First-principles data

1. P2 Sc1 Zr1 [R-3m, no. 166]: MACE-MPA-0 (machine-learned potential) single-crystal elastic constant C44 102.3 GPa, νH 0.199, polycrystalline longitudinal elastic wave velocity vl 6.983 km s⁻¹, transverse sound velocity vt of the polycrystalline aggregate 4.283 km s⁻¹, θD from the mean sound velocity 533.8 K
2. Al3 Cu3 S2 Se4 [Cm, no. 8]: DFT-r2SCAN average distance between Se and its 4 nearest neighbours 2.432 Å, average distance between S and its 4 nearest neighbours 2.292 Å
3. Ca2 S2 Se2 Si1 [Cc, no. 9]: PET-OMat-S (machine-learned potential) average volume per atom 25 A^3/atom
4. Na3TeO3F3 [R3]: DFT-PBEsol ΔHf -2.0 eV/atom
5. Ga1 Ir2 Zn1 [P4/mmm, no. 123]: SevenNet-0 (machine-learned potential) (remark: without LO-TO splitting) highest-frequency Γ mode without LO–TO splitting 235 1/cm
6. CdZn4SSe4 [I-4m2]: PET-OMat-S (machine-learned potential) single-crystal elastic constant C44 33.25 GPa, νH 0.304, polycrystalline longitudinal elastic wave velocity vl 4.203 km s⁻¹, transverse sound velocity vt of the polycrystalline aggregate 2.229 km s⁻¹, θD from the mean sound velocity 256.9 K
7. Zr2NbMoC3 [R3m]: r2SCAN+D3(BJ)+SOC calculated energy gap 0.0 eV
8. La1 Se4 Y1 [C2/m, no. 12]: HISS θD from the mean sound velocity 226.4 K